First-principles data

formula	case	method	remark	result
Ti in place of one Si atom in the top plane of the Si-terminated tetragonal WSi2(112) surface	-	BEEF-vdW on rescaled rev-vdW-DF2 geometries	the same calculation in rev-vdW-DF2 missed its lab check on pure metals	substitution energy E_sub (Ti on the Si site, elemental solid reference states) -0.13 eV; segregation energy relative to the equivalent site 4.4 Å below the surface (negative if this site is favored) -0.76 eV
Mo in place of one Ru atom 4.4 Å below the Ru(10-11) surface	-	BEEF-vdW on rescaled rev-vdW-DF2 geometries	the same calculation in rev-vdW-DF2 missed its lab check on pure metals	substitution energy E_sub (Mo on the Ru site, elemental solid reference states) -0.28 eV
substitutional iridium on an ruthenium site in a-Ru50Ti50	site-averaged	PBEsol on r2SCAN geometries	not checked against measurements; a learned potential made the glass	formation energy of the substitutional atom, bulk Ir and Ru references -0.63 eV
Ge in place of one Pd atom 1.9 Å below the Pd(100) surface	-	RPBE on rescaled rev-vdW-DF2 geometries	the same calculation in rev-vdW-DF2 missed its lab check on pure metals	substitution energy E_sub (Ge on the Pd site, elemental solid reference states) -1.69 eV; segregation energy relative to the equivalent site 3.9 Å below the surface (negative if this site is favored) -0.05 eV
one F atom filling a single Al vacancy 2.1 Å beneath the Al/Co-terminated (110) facet of CoAl	structural relaxation displaces fluorine from the site	BEEF-vdW on rescaled rev-vdW-DF2 geometries	the same calculation in rev-vdW-DF2 missed its lab check on pure metals; magnetic, but relaxed without spin	E_sub (F from HF(g) − ½H2(g), Al to Al(s)) 4.89 eV; segregation energy relative to the equivalent site 4.1 Å below the surface (negative if this site is favored) -0.47 eV
substitutional Cu atom in the top layer of Rh(110)	-	rev-vdW-DF2	this method missed its lab check on pure metals	substitution energy E_sub (Cu on the Rh site, elemental solid reference states) -0.31 eV; segregation energy relative to the equivalent site 5.2 Å below the surface (negative if this site is favored) -0.61 eV
N substituting for one Ni atom at a depth of 4.2 Å in Al/Ni-terminated NiAl(110)	structural relaxation displaces nitrogen from the site	rev-vdW-DF2	this method missed its lab check on pure metals	substitution energy ΔE_sub (N source: NH3 gas minus 3/2 H2, Ni sink: bulk ferromagnetic Ni) 2.06 eV
substitutional Ru at a lattice site 2.3 Å below the stepped Mo(321) surface	-	rev-vdW-DF2	this method missed its lab check on pure metals	substitution energy E_sub (Ru on the Mo site, elemental solid reference states) 0.78 eV; segregation energy relative to the equivalent site 4.0 Å below the surface (negative if this site is favored) 0.25 eV